Calculated properties

Within HSE06 on r2SCAN+rVV10 geometries, wurtzite GaN with Mg on 16.7% of the cation sites and Si on 16.7% of the cation sites ((0001) film at +2% biaxial strain, one quasi-random Ga32Mg8Si8N48 cell, uniform polarization reversal through the layered hexagonal structure) is found to have a theoretical band gap (at the transition state) of 2.9 eV.
An O atom (bonded to 4 In; 2.62 Å from the defect) at an O vacancy holding one H (charge +1; as H on metal; the missing O was bonded to 4 In; nearest metals In at 2.2 Å, In at 2.3 Å, In at 2.3 Å, In at 2.6 Å and In at 3.9 Å) in amorphous In2O3 was studied in DFT (r2SCAN) (remark: not checked against measurements; a learned potential made the glass; without the cell's charged background, about 0.2 eV higher per unit of positive charge; with the core hole its sign may differ), where its initial-state O 1s binding-energy shift (relative to its element's mean in the defect-free film) equals 0.52 eV and its initial-state O 1s binding-energy shift (relative to the same atom without the defect) equals 0.36 eV.
Within r2SCAN+rVV10, the reaction La-O-H* + LaCp3 → La-O-La(C5H5)2* + CpH (next cycle's ligand exchange; following O-H* + LaCp3 → O-La(C5H5)2* + CpH and then O-La(C5H5)2* + H2O → O-La(C5H5)(OH)* + CpH and then O-La(C5H5)(OH)* + H2O → O-La(OH)2* + CpH; the grafted La is bonded to two O and two OH of the surface) on α-cristobalite SiO2(101) with 4.9 single silanols per nm² (1.63 nm² cell) (remark: the reference surface relaxed to a lower form; the starting fragment isn't quite the equation's) is found to have a highest occupied level of the slab (after the step, with any gaseous product gone, relative to vacuum) of -5.81 eV, a lowest unoccupied level of the slab (after the step, with any gaseous product gone, relative to vacuum) of -1.75 eV and a change in the cell's outward dipole (after the step, with any gaseous product gone, from the surface before the step) of -0.15 e Å.
an acetylacetonate (acac) adlayer on Al/Ru-terminated RuAl(110) (1.77 nm² cell, acac: acetylacetonate) was studied in optB88-vdW//rev-vdW-DF2 (remark: not checked against measurements; the surface itself rearranges; a forced packing, past saturation), where its mean formation energy per adsorbate (4.5 per nm², against CH4(g), H2O(g) and H2(g)) equals 4.82 eV.
Within DFT (r2SCAN), a substitutional Ir impurity (Ir_Si) in Si (μ_tot(q = +1) = 0 μB, μ_tot(q = 0) = 1 μB) is found to have a mass-weighted displacement ΔQ between the charge states (+1/0) of 2.00 amu^½ Å and a largest displacement of an atom between the charge states (+1/0) of 0.11 Å.
Within ωB97X-D3(BJ), the gas-phase protolysis NbH2Cl3 + H2 → NbH3Cl2 + HCl is found to have a Nb-Cl distance (reacting bond in the first reactant) of 2.30 Å, a Nb-Cl Mayer bond order (reacting bond in the first reactant) of 1.08, a Hirshfeld charge on the Nb in the first reactant of 0.67 e, a H-H distance (reacting bond in the second reactant) of 0.76 Å and a H-H Mayer bond order (reacting bond in the second reactant) of 1.00.
Within transition-state theory on PBEsol with r2SCAN+rVV10's prefactor, an isolated In atom adsorbed on the bare (101) facet of anatase TiO2 (remark: the same calculation in r2SCAN+rVV10 missed its lab check on barriers) is found to have a rate per path of hopping in the second easiest direction (25 °C) of 0.0046 s⁻¹, a rate per path of hopping in the second easiest direction (100 °C) of 4.4 s⁻¹, a rate per path of hopping in the second easiest direction (250 °C) of 11000 s⁻¹ and a rate per path of hopping in the second easiest direction (400 °C) of 800000 s⁻¹.
Within LC-ωPBE-D3(BJ)/SMD//B3LYP-D4, the SiH(SiH3)2-H + H2O2 + HF reaction in water oxidizing the Si-H bond (silicon cluster model) (3 additional explicit water molecules, 1 M preassociated etchant, single-step oxidation) (remark: this method missed its lab check) is found to have a Gibbs energy of the transition state relative to the separated reactants (Si-O forms, H-O forms, Si-H breaks, O-O breaks and 4 H transfers, 25 °C) of 164.9 kJ/mol.
Within binary-encounter-Bethe (BEB) theory on G0W0 levels//ωB97X-D3(BJ), gaseous Ru(C6H6) (name: (benzene)ruthenium) (remark: not checked against measurements) is found to have a total electron-impact ionization cross section at 8 eV of 0.987 Å², a total electron-impact ionization cross section at 10 eV of 2.67 Å², a total electron-impact ionization cross section at 12 eV of 4.49 Å², a total electron-impact ionization cross section at 15 eV of 7.47 Å², a total electron-impact ionization cross section at 20 eV of 12.3 Å² and a total electron-impact ionization cross section at 30 eV of 18.6 Å².
Within r2SCAN+rVV10, the reaction OH* + H* → O* + H2(g) (elimination from an adsorbed fragment; the group's H leaves with the other site's H, and its O atom bonds to that site) at two bonded surface atoms (Al-OH and N-H) on (10-10) surface of AlN, otherwise clean (simulation box cross-sectional area: 1.23 nm2) is found to have a length of the new O-N bond in the product of 1.55 Å.
ZnO (P63mc) with Ge on 2.78% of the Zn sites (1.2×10²¹ cm⁻³) (periodic array of neutral dopants, at the undoped r2SCAN lattice, site symmetry 3m, no spin-orbit coupling) was studied in TASK on r2SCAN geometries (remark: not checked against measurements; another form is close in energy, and other methods may prefer it), where its Fermi level above the conduction band edge (undoped host with as many electrons in jellium) equals 1.641 eV.
Within ωB97M-V/SMD//B3LYP-D4 with no outer waters, the aqueous conversion of [ZnBr2(H2O)2] (tetrahedral, singlet) to [ZnBr2(H2O)3] (trigonal bipyramidal, singlet) (any H2O consumed or released counted as liquid water) (remark: not checked against measurements) is found to have a standard Gibbs energy change at 25 °C of 5.1 kJ/mol.
Within rev-vdW-DF2, HCOO adsorbed on Mo(321) with an I precoverage of 5.4 nm⁻² (slab area 1.11 × 10⁻¹⁴ cm² per cell) (remark: the layer rearranges into a higher form than its reference, and a lower one may exist) is found to have a shortest bond from adsorbate O to surface Mo of 2.10 Å, a longest O-C bond length within the adsorbate of 1.27 Å and a C-H bond length within the adsorbate of 1.10 Å.
Interstitial Cu in Zn2SnO4 [P4122] was studied in r2SCAN with HSE06 band edges + a hydrogenic model with r2SCAN's band mass (remark: a lower state may be missing; less sure for a partly filled d or f shell; the host's gap may be too narrow), where its transition level above valence band (+1/0) equals 3.24 eV and its transition level below conduction band (+1/0) equals 0.03 eV.
C at the Σ5 (210)[001] symmetric tilt grain boundary in bcc W (areal solute density 1.11 atoms/nm²) was studied in RPBE (remark: the same calculation in r2SCAN missed its lab check), where its segregation energy from its most stable site in bulk W (negative if bound) (most stable site) equals -2.61 eV.
Within ωB97M-V/SMD//B3LYP-D4, the aqueous oxidation of the Si-Si bond of Si(OH)-Si at a corner of a ten-atom cage cut from silicon and capped with H, as on a (111) face (a cluster model of silicon) by H2O2 with NH3 (3 further explicit waters, etchant at 1 mol/L, its parts already together, multistep oxidation) (remark: this method missed its lab check; no saddle was found, so a constrained structure stands in for it; in ωB97M-V/SMD it lies below a neighboring minimum, so is no barrier from that side) is found to have a Gibbs energy of the second transition state relative to the separated reactants (Si-Si breaks, 25 °C) of 51.7 kJ/mol.
A Ga atom (bonded to 4 O; 2.61 Å from the defect) at interstitial H (charge +1; as a hydroxyl; nearest metals Zn at 2.4 Å, Zn at 2.6 Å, Ga at 2.6 Å, In at 2.8 Å and Ga at 2.8 Å) in amorphous In-Ga-Zn-O (In:Ga:Zn = 1:1:2) was studied in DFT (r2SCAN) (remark: such values missed their lab check; a learned potential made the glass), where its quadrupole coupling C_Q of ⁷¹Ga equals -16.8 MHz and its field-gradient asymmetry η equals 0.65.
Co on an Al site at the Σ7 (321)[-111] symmetric tilt grain boundary of CsCl-structured NiAl (one solute per 0.92 nm² of boundary area) was studied in DFT-PBEsol (remark: not checked against measurements), where its Rice-Wang change in the work of separation per solute atom (negative if embrittling) (solute left where the cleavage finds it) equals 0.73 eV.
A Zn atom (bonded to 4 O; 2.96 Å from the defect) at interstitial H (charge -1; as a hydroxyl; nearest metals Zn at 2.5 Å, Zn at 2.6 Å, Zn at 3.0 Å, Ga at 3.0 Å and Zn at 3.2 Å) in amorphous Ga-Zn oxide (Ga:Zn = 1:1) was studied in DFT (r2SCAN) (remark: not checked against measurements; a learned potential made the glass; metals trap two of the electrons; without the cell's charged background, about 0.2 eV higher per unit of positive charge; with the core hole its sign may differ), where its initial-state Zn 1s binding-energy shift (relative to its element's mean in the defect-free film) equals 0.01 eV and its initial-state Zn 1s binding-energy shift (relative to the same atom without the defect) equals 0.06 eV.
Within DFT (r2SCAN), an O atom (bonded to 2 In and 2 Zn; 3.37 Å from the defect) at an O vacancy holding one H (charge +1; as H on metal; the missing O was bonded to 1 Ga and 3 Zn; nearest metals Zn at 2.0 Å, Zn at 2.2 Å, Ga at 2.3 Å, Zn at 2.7 Å and Zn at 3.3 Å) in amorphous In-Ga-Zn-O (In:Ga:Zn = 2:1:2) (remark: not checked against measurements; a learned potential made the glass; without the cell's charged background, about 0.2 eV higher per unit of positive charge; with the core hole its sign may differ) is found to have an initial-state O 1s binding-energy shift (relative to its element's mean in the defect-free film) of -0.38 eV and an initial-state O 1s binding-energy shift (relative to the same atom without the defect) of 0.00 eV.
a shorted capacitor of polar (Pca21) Hf0.5Zr0.5O2 (111) between Ir(111) electrodes (6 cation planes thick, ordered alloy, fcc Ir strained to fit the film, abrupt single-domain model, polarization counted from cubic fluorite, with 1 O added for each outermost cation at its top interface, polarized away from the top interface) was studied in LDA on r2SCAN+rVV10 geometries (remark: not checked against measurements; includes any change in the interface's reconstruction), where its energy change from the stoichiometric interface (relative to O2 at 0 K, uncorrected) equals -1.36 eV per O added.
The P interstitial (P_i) in Ni3Al [Pm-3m, cubic] (1 bar P2 atmosphere, in the absence of compound formation) was studied in r2SCAN+rVV10 on rescaled r2SCAN geometries (remark: not checked against measurements; run without spin, though r2SCAN would give the crystal moments; beyond the dilute limit, so only a formal value), where its log10 of the solubility in P atoms per host atom (100 °C) equals 2.4 and its log10 of the solubility in P atoms per host atom (400 °C) equals -1.2.
calcium- and silicon-codoped wurtzite AlN, with 16.7% and 16.7% of cation sites occupied, respectively ((0001) film, εxx = εyy = +3%, single SQS cell (Al32Ca8Si8N48), lowest unconstrained switching pathway found, 48 f.u. switched) was studied in DFT-PBEsol (remark: not checked against measurements), where its switching barrier equals 54.8 meV per formula unit.
Within DD-PBE0 on HSE06 geometries, the Al-Al pair (Al_Hf–Al_Hf) in polar orthorhombic HfO2 [Pca21, orthorhombic] (charge -1, spin 1/2, about C1 symmetry, nucleus: Al with 5 O at 1.87 to 2.18 Å, part of the defect, 2.73 Å from the atom with the most spin) (remark: this charge is never the stable one; the electron may be partly the host's own; the isotropic part lacks core polarization) is found to have an isotropic ²⁷Al hyperfine coupling a of -4.60 MHz and an axial ²⁷Al hyperfine coupling b (A∥ = a + 2b) of 0.57 MHz.
an O dangling bond (backed by two Al) near the interface of amorphous Al2O3 on monolayer MoS2 (1.7 Å into the amorphous Al2O3 from interface 1, total charge 0, reaction: O-H + H′2 → O-H′ + HH′) was studied in RPBE (remark: one path at one site in one model; an end point may not be fully relaxed; the path dips below its start; not checked against measurements), where its energy of the initial state relative to the neutral passivated site alone and H2 in the gas equals 0.51 eV.
A C atom (in C8H25HfN4; bonded to 3 H and N; C-N 1.44 Å; one of 6 alike) of reacted Hf(NMe2)4 (turned into C8H25HfN4 (with H from the slab, on O)) on dimer-reconstructed Si0.5Ge0.5(100) bearing OH on Si and H on Ge in all dimers, in an alternating left-right pattern along the row (θ = 0.82 nm⁻²) was studied in HSE06 ΔSCF on r2SCAN+rVV10 geometries (remark: not checked against measurements; one random arrangement of the alloy; other products may be lower), where its core-level C 1s binding-energy shift (relative to C bonded to 3 H and N in gaseous Hf(NMe2)4, a mean over 8 such atoms) equals -0.67 eV.
Within r2SCAN+rVV10 on rev-vdW-DF2 geometries, an ordered monolayer of the phosphonic acid C6H7O3P (R-PO(OH)2 → RPO3H* + ½ H2, R = phenyl) on bare Ir(111) (4.49 molecules per nm², 2 per cell) (remark: this kind of calculation missed its lab check; such changes were mostly too negative) is found to have a change in work function on coating of -2.54 eV.
Within LC-ωPBE, a Si• dangling bond, back-bonded to C, C and O, near the SiO2/3C-SiC(001) interface (0.8 Å into the 3C-SiC from interface 2, total charge 0, reaction: Si• + H2 → Si-H + H) (remark: one path at one site in one model; the same calculation in HSE06 missed its lab check) is found to have a forward barrier of 1.26 eV, a reverse barrier of 0.21 eV and a reaction energy (final less initial state) of 1.04 eV.
The band of the O-H stretch of weakly hydrogen-bonded OH bonded to Ga (one mode per cell) at the reacting site after the step O-H* + SiMe3(NMe2) → O-SiMe3* + HNMe2 on GaAs(110) surface with each top-layer Ga capped by one OH and each top-layer As by one H (computational cell 1.4 nm² in area) was studied in rev-vdW-DF2 (remark: the product may have lower forms), where its mean length of the stretching bonds equals 0.974 Å.
An In atom (bonded to 5 O; to 6 O without the defect; 2.44 Å from the defect) at an O vacancy holding one H (charge +1; as H on metal; the missing O was bonded to 3 In; nearest metals In at 2.1 Å, In at 2.3 Å, In at 2.4 Å, Zn at 3.1 Å and In at 3.8 Å) in amorphous In-Zn oxide (In:Zn = 5:1) was studied in DFT (r2SCAN) (remark: such values missed their lab check, which had only other elements; a learned potential made the glass; the sign means little, as η is near 1), where its quadrupole coupling C_Q of ¹¹⁵In equals -226 MHz and its field-gradient asymmetry η equals 0.96.
A surface Ru atom (bonded to O and 9 Ru, and to Cl of the adsorbate; 1.1 Å below the adsorbate-free surface's top heavy atom; one of 2 alike) beside intact adsorbed WCl5 on Ru(0001) with a quarter monolayer of atomic oxygen adsorbed at hcp hollows in a (2×2) arrangement (θ = 0.99 nm⁻²) was studied in PBEsol ΔSCF on r2SCAN+rVV10 geometries (remark: its lab check passed, but had no case like this), where its core-level Ru 3d5/2 binding energy (from the Fermi level, calibrated to one measured line) equals 280.12 eV and its core-level Ru 3d5/2 binding-energy shift (relative to the substrate's own line) equals 0.13 eV.
Within DFT (r2SCAN), ZrO2 [P42/nmc] (tetragonal structure, in tension along [110], other stresses relaxed) (remark: past the first instability in r2SCAN) is found to have a lowest phonon frequency (over a small supercell's wavevectors without the translations, negative if imaginary, at 5% tensile strain) of 0.54 THz, a lowest phonon frequency (over a small supercell's wavevectors without the translations, negative if imaginary, at 10% tensile strain) of -2.58 THz, a lowest phonon frequency (over a small supercell's wavevectors without the translations, negative if imaginary, at 15% tensile strain) of -4.59 THz, a lowest phonon frequency (over a small supercell's wavevectors without the translations, negative if imaginary, at 25% tensile strain) of -8.23 THz and a lowest phonon frequency (over a small supercell's wavevectors without the translations, negative if imaginary, at 40% tensile strain) of -15.53 THz.